Simulation summary

With r2SCAN+rVV10, we obtain for the etch step (*Si)(*SiH)2SiF + H2O(g) → (*SiH)2SiF(OH) + *SiH (H2O breaking the Si-Si back bond) on Si(110), with one H on each top Si atom (1.25 nm² cell) (remark: this method missed its lab check on barriers; a higher saddle may lie on the way) an activation energy from the adsorbed state of 1.27 eV, a barrier height relative to the separated reactants of 1.03 eV and a backward activation energy Ea,b of 1.62 eV. Calculations on the reaction O-H* + SiHCl3 → O-SiHCl2* + HCl (first ligand exchange) on amorphous SiO2 with 4.1 OH per nm² (1.45 nm² cell) with rev-vdW-DF2//r2SCAN+rVV10 (remark: r2SCAN+rVV10 missed its lab check on barriers; one patch of a glass that a learned potential made) yield an activation energy from the adsorbed state of 0.97 eV, a transition state energy with respect to the isolated reactants of 0.39 eV, a barrier for the back reaction of the adsorbed products of 0.94 eV and an energetic span of the reaction path, desorption included (largest rise from any state to a later one) of 0.97 eV. Calculations on the reaction NH2* + iPrOH → OiPr* + NH3 (iPrOH = isopropanol) on amorphous Si₃N₄ surface with 4.3 NH₂ nm⁻² and 4.3 NH nm⁻² (1.16 nm² cell) with ωB97M-V//r2SCAN+rVV10 (remark: r2SCAN+rVV10 missed its lab check on barriers; its edge-sharing tetrahedra may be unusually reactive; one patch of a glass that a learned potential made; the slab has a lower form) yield an activation barrier from the adsorbed state of 1.72 eV and a TS energy relative to separated reactants of 0.83 eV. Calculations on the reaction H* + H* → H2(g) (recombinative desorption) at two neighbouring rebonded atoms at a step's foot (Si-H and Ge-H) on otherwise clean Si(001)-(2×1) with rebonded SB step edges (4.73 nm² cell) with r2SCAN+rVV10 (remark: this method missed its lab check on barriers; a structure isn't fully relaxed; the steps were kept buckled, though a level form with spins is lower in some methods) yield a ΔE‡ of 1.85 eV and a barrier for the back reaction of the adsorbed products of 0.13 eV.